With MACE-MPA-0 (machine-learned potential), we obtain for MnGaGe [I4/mmm, no. 139] a shear modulus (Hill average) of 54.97 GPa, a Young's modulus (Hill average) of 138.2 GPa, an elastic constant C11 of 151.1 GPa, an elastic constant C12 of 54.04 GPa, an elastic constant C13 of 57.33 GPa and an elastic constant C33 of 226.7 GPa. With DFT (PBEsol), we obtain for Rb5AgO2S [P4/mmm] a shear modulus (Hill average) of 9.82 GPa, a Young's modulus (Hill average) of 25.93 GPa, an elastic constant C11 of 43.83 GPa, an elastic constant C12 of 7.65 GPa, an elastic constant C13 of 14.65 GPa and an elastic constant C33 of 60.03 GPa. Calculations on Ba$_{3}$As$_{2}$Sb [P$\bar{6}$2m, no. 189] with PET-OMAD-S (machine-learned potential) yield a shear modulus (Hill average) of 14.53 GPa, a Young's modulus (Hill average) of 37.78 GPa, an elastic constant C11 of 51.15 GPa, an elastic constant C12 of 26.34 GPa, an elastic constant C13 of 20.83 GPa and an elastic constant C33 of 46.36 GPa. With SevenNet-l3i5 (machine-learned potential), we obtain for Ga4Al2N3As2P [R3] a shear modulus (Hill average) of 24.72 GPa, a Young's modulus (Hill average) of 66.77 GPa, an elastic constant C11 of 95.80 GPa, an elastic constant C12 of 53.01 GPa, an elastic constant C13 of 56.19 GPa and an elastic constant C33 of 170.2 GPa. Calculations on Sr$_{2}$PbF$_{6}$ [Immm, no. 71] with PET-MAD-S 1.6 (machine-learned potential) yield a shear modulus (Hill average) of 31.85 GPa, a Young's modulus (Hill average) of 83.61 GPa, a highest zone-centre vibration of the computed cell of 328.4 cm⁻¹, a Poisson's ratio (Hill average) of 0.313, a longitudinal speed of sound in a polycrystal of 4.600 km/s and a transverse speed of sound in a polycrystal of 2.401 km/s. With MACE-MPA-0 (machine-learned potential), we obtain for Y$_{2}$Pt$_{2}$Sn [P4/mbm, no. 127] a shear modulus (Hill average) of 36.72 GPa, a Young's modulus (Hill average) of 97.79 GPa, an elastic constant C11 of 134.2 GPa, an elastic constant C12 of 85.13 GPa, an elastic constant C13 of 77.70 GPa and an elastic constant C33 of 123.2 GPa. Calculations on Ti$_{3}$In$_{2}$Se$_{6}$ [C2/m, no. 12] with MACE-MPA-0 (machine-learned potential) yield a shear modulus (Hill average) of 21.29 GPa, a Young's modulus (Hill average) of 51.69 GPa, a Poisson's ratio (Hill average) of 0.214, a longitudinal speed of sound in a polycrystal of 3.300 km/s, a transverse speed of sound in a polycrystal of 1.991 km/s and an elastic Debye temperature of 227.8 K. Calculations on AgCuSnTe$_{3}$ [P2$_{1}$/m, no. 11] with PET-OMat-S (machine-learned potential) yield a shear modulus (Hill average) of 14.65 GPa, a Young's modulus (Hill average) of 38.91 GPa, a Poisson's ratio (Hill average) of 0.328, a longitudinal speed of sound in a polycrystal of 2.898 km/s, a transverse speed of sound in a polycrystal of 1.465 km/s and an elastic Debye temperature of 162.4 K. With MACE-MPA-0 (machine-learned potential), we obtain for Sr2Zn2GeSn [P-6m2] a shear modulus (Hill average) of 26.35 GPa, a Young's modulus (Hill average) of 65.82 GPa, an elastic constant C11 of 99.69 GPa, an elastic constant C12 of 36.62 GPa, an elastic constant C13 of 29.47 GPa and an elastic constant C33 of 42.48 GPa. Calculations on Mn$_{2}$Fe$_{9}$Co [P$\bar{6}$m2, no. 187] with SevenNet-l3i5 (machine-learned potential) (remark: not the ground state) yield a shear modulus (Hill average) of 120.6 GPa, a Young's modulus (Hill average) of 318.7 GPa, an elastic constant C11 of 423.8 GPa, an elastic constant C12 of 248.2 GPa, an elastic constant C13 of 166.0 GPa and an elastic constant C33 of 688.8 GPa. Calculations on FePt$_{6}$ [Immm, no. 71] with SevenNet-0 (machine-learned potential) (remark: doubtful: it relaxed to a cell whose proportions differ from the given one's by over 8%) yield a shear modulus (Hill average) of 38.33 GPa, a Young's modulus (Hill average) of 108.8 GPa, a highest zone-centre vibration of the computed cell of 167.4 cm⁻¹, a Poisson's ratio (Hill average) of 0.418, a longitudinal speed of sound in a polycrystal of 3.752 km/s and a transverse speed of sound in a polycrystal of 1.405 km/s. With DFT (PBEsol), we obtain for RbKCuAs [Ama2] a shear modulus (Hill average) of 9.04 GPa, a Young's modulus (Hill average) of 23.77 GPa, a Poisson's ratio (Hill average) of 0.315, a longitudinal speed of sound in a polycrystal of 2.966 km/s, a transverse speed of sound in a polycrystal of 1.542 km/s and an elastic Debye temperature of 167.8 K. Calculations on CdRb3KP2 [No. 160] with PET-OMat-S (machine-learned potential) yield a shear modulus (Hill average) of 6.00 GPa, a Young's modulus (Hill average) of 15.75 GPa, a highest zone-centre vibration of the computed cell of 323.4 cm⁻¹, an energy of mixing from Rb4CdP2 and K4CdP2 in the R-3m structure of 5.548 meV/atom, a Poisson's ratio (Hill average) of 0.314 and a longitudinal speed of sound in a polycrystal of 2.830 km/s. Calculations on Y$_{2}$Ag$_{2}$TeS$_{3}$ [Cm, no. 8] with PET-OMat-S (machine-learned potential) yield a shear modulus (Hill average) of 25.30 GPa, a Young's modulus (Hill average) of 66.12 GPa, a highest zone-centre vibration of the computed cell of 282.8 cm⁻¹, an energy of mixing from YAgS2 and YAgTe2 in the P-421m structure of 26.29 meV/atom, a Poisson's ratio (Hill average) of 0.306 and a longitudinal speed of sound in a polycrystal of 4.108 km/s. With hybrid DFT (HSE06), we obtain for CaPdP [Pmc2$_{1}$, no. 26] a shear modulus (Hill average) of 46.78 GPa, a Young's modulus (Hill average) of 119.2 GPa, a Poisson's ratio (Hill average) of 0.274, a longitudinal speed of sound in a polycrystal of 5.505 km/s, a transverse speed of sound in a polycrystal of 3.071 km/s and an elastic Debye temperature of 376.3 K. With PET-OMAD-S (machine-learned potential), we obtain for SrPt$_{2}$SnAs [P2$_{1}$/m, no. 11] a shear modulus (Hill average) of 14.41 GPa, a Young's modulus (Hill average) of 41.19 GPa, a Poisson's ratio (Hill average) of 0.429, a longitudinal speed of sound in a polycrystal of 3.311 km/s, a transverse speed of sound in a polycrystal of 1.165 km/s and an elastic Debye temperature of 142.9 K.